We ran HSE06@PBE on a two-dimensional structure of ordered W0.5Mo0.5S2 (uniaxially strained by +1% along a shortest lattice vector) and found that its calculated direct gap Eg,dir is 2.351 eV. We ran DFT (PBEsol) on Ba2LaPO6 in Fm-3m and found that its crystallographic density Dx is 6.533 g/cm3, its mean nearest-neighbor separation is 2.040 Å, its lattice parameter a is 8.191 Å and its mean distance between the phosphorus site and the 6 closest atoms is 1.747 Å. When Pb2AlTaO6 in P4/mmm (shear strain of +1.5% between the [001] and [110] directions) is calculated with DFT (PBEsol), the mean nearest-neighbor separation is 2.081 Å, the distance from tantalum to the closest atom in its first coordination shell is 1.973 Å and the maximum distance from Ta to its first-shell neighbors is 1.985 Å. We ran DFT (PBEsol) on ordered Cd0.5Zn0.5S in P3m1 (-3.6% uniaxial deformation along [1-100]) and found that its strain energy is 5.771 meV atom⁻¹ and its uniaxial stress (+ tensile, − compressive) is -2.211 GPa. When Ta5V3N8 in Fmm2 is calculated with DFT-LDA (remark: doubtful: it includes the strain energy of another functional's geometry), the ΔHf is -1.8 eV atom⁻¹. We ran MACE-MPA-0 (machine-learned potential) on CuCr2S2Te2 in Cm and found that its compression modulus is 64 GPa. We ran PBE0 on CdMn3Se4 in P3m1 (+2.4% biaxial strain parallel to (0001)) and found that its largest on-site spin moment is 4.548 Bohr magnetons. We ran vdW-DF-cx on BaAl2 in Fd-3m and found that its D(E) averaged from about 0.2 eV below to about 0.2 eV above EF is 0.565 states/eV per atom, its Hill shear modulus is 32.95 GPa, its Young's modulus (Voigt–Reuss–Hill average) is 79.70 GPa, its C11 is 88.55 GPa, its C12 is 24.26 GPa and its C44 is 33.50 GPa.